According to r²SCAN, rhombohedral ordered Sc₀.₂₅In₀.₂₅Ga₀.₅N in No. 166 has a volume of 10.7 Å³ per atom. At the EAM (force field) level, tetragonal Ta₃W₂Mo in No. 123 shows a volume of 16.8 Å³ per atom. According to GGA-PBEsol, monoclinic CoNi₃Ag₂ in No. 10 has a volume of 12.5 Å³ per atom. According to PET-MAD-S 1.6 (machine-learned potential), orthorhombic MgCdHgTe₃ in No. 44 has a volume of 34.8 Å³ per atom. At the MS1 level, rhombohedral HfTiNiW₃ in No. 160 shows a volume of 16.3 Å³ per atom. According to r²SCAN+D3(BJ)-ATM, trigonal LaAg₂InO₄ in No. 164 has a volume of 17.1 Å³ per atom. According to GGA-PBEsol, orthorhombic RuGa₂ in No. 70 (under biaxial strain of +1.5% in the (001) plane) has a volume of 14.1 Å³ per atom. According to Stillinger-Weber (force field), Cd5ZnSe4Te2 in P3m1 has a volume of 28.7 Å³ per atom.